Crystal & Space group & Case & Functional & Remark & Surface formation energy [J/m2] \\
\hline
LaPtGa2Al(100) & Imm2, orthorhombic & 12.8 Å thick film & DFT (r2SCAN) & - & 1.33 \\
SrIrCoB2 & I-4m2 & (100) surface, 5.6 Å film & DFT (PBEsol) & - & 2.16 \\
TiWO3(100) & C2/m, monoclinic & 10.4 Å thick film & DFT (PBEsol) & - & 1.35 \\
Co7Pt6(10-11) & R-3m, rhombohedral & 12.1 Å thick film & MACE-MPA-0 (machine-learned potential) & - & 1.92 \\
Ag2Zn3Ga2 & C2/m & (001) surface, 19.6 Å film & DFT (r2SCAN) & - & 0.68 \\
Mg2ZnSSe2(100) & Cmc21, orthorhombic & 12.3 Å thick film & DFT (PBEsol) & - & 0.50 \\
Sc3FeIn3Ge2(10-10) & P-62m, hexagonal & 6.1 Å thick film & hybrid DFT (HSE06) & doubtful: it includes the strain energy of another functional's geometry & 0.72 \\
HfZr2NbN4 & R3m & (11-20) surface, 6.4 Å film & HSE03 & doubtful: it includes the strain energy of another functional's geometry & 2.72 \\
MnBiO4(110) & I41/amd, tetragonal & 5.1 Å thick film & DFT (PBEsol) & - & 0.43 \\
Pt4CuGa(100) & C2/m, monoclinic & 11.0 Å thick film & DFT (r2SCAN) & - & 1.78 \\
LaPtGa2 & Cmcm & (001) surface, 8.6 Å film & DFT (r2SCAN) & - & 1.28 \\
NiAs-type palladium monotelluride(10-10) & - & 7.2 Å thick film & PET-OMat-S (machine-learned potential) & - & 0.33 \\
Ta4WMo(110) & P4/mmm, tetragonal & 6.8 Å thick film & hybrid DFT (HSE06) & doubtful: it includes the strain energy of another functional's geometry & 2.97 \\
SrRu2Ge2(100) & I4/mmm, tetragonal & 8.6 Å thick film & DFT (LDA) & - & 1.88 \\
Sc3BC3(110) & P4/mmm, tetragonal & 4.7 Å thick film & DFT (LDA) & doubtful: it includes the strain energy of another functional's geometry & 1.48 \\
Mg5Ag4Cu(110) & P4/mmm, tetragonal & 9.1 Å thick film & PET-OMat-S (machine-learned potential) & - & 0.84 \\
ScBN2 & C2/m & (001) surface, 14.6 Å film & DFT (r2SCAN) & - & 0.66 \\
ZrTiN(001) & C2/m, monoclinic & 19.7 Å thick film & vdW-DF-C09 & doubtful: it includes the strain energy of another functional's geometry & 2.23 \\
MnFe7(100) & I4/mmm, tetragonal & 5.9 Å thick film & MACE-MPA-0 (machine-learned potential) & - & 2.47 \\
Ti2TaMo3(110) & P4mm, tetragonal & 8.9 Å thick film & DFT (r2SCAN) & - & 2.40 \\
Ti8C3N2(110) & C2/m, monoclinic & 10.2 Å thick film & hybrid DFT (HSE06) & doubtful: it includes the strain energy of another functional's geometry & 2.58 \\
SrMg2F6(11-20) & P-31m, trigonal & 10.5 Å thick film & DFT (PBEsol) & - & 0.69 \\
PtAgBi2 & P-3m1 & (10-10) surface, 3.8 Å film & hybrid DFT (HSE06) & doubtful: it includes the strain energy of another functional's geometry & 0.42 \\
ScNi2Ge2 & I4/mmm & (100) surface, 5.8 Å film & vdW-DF-C09 & doubtful: it includes the strain energy of another functional's geometry & 2.00 \\
Zr5Ru4Cu(110) & P4/mmm, tetragonal & 9.1 Å thick film & DFT (PBEsol) & - & 2.13 \\
Mg4La2PtCu(010) & Amm2, orthorhombic & 6.5 Å thick film & r2SCAN+SOC & - & 1.01 \\
Mg2TaN3(110) & C2/c, monoclinic & 14.9 Å thick film & BLYP & doubtful: it includes the strain energy of another functional's geometry & 1.27 \\
BaSrPdGa & R3m & (11-20) surface, 6.7 Å film & N12-SX & doubtful: it includes the strain energy of another functional's geometry & 0.61 \\
Ti4CO5(100) & C2/m, monoclinic & 18.3 Å thick film & DFT (PBEsol) & - & 0.74 \\
Mg6Pt2Ag(10-10) & P-3m1, trigonal & 15.9 Å thick film & DFT (r2SCAN) & - & 1.05 \\
Au4Al & Cmmm & (010) surface, 14.6 Å film & PET-OMAD-S (machine-learned potential) & - & 1.04 \\
MnFeB3(001) & Cmcm, orthorhombic & 8.8 Å thick film & DFT (PBEsol) & - & 3.05 \\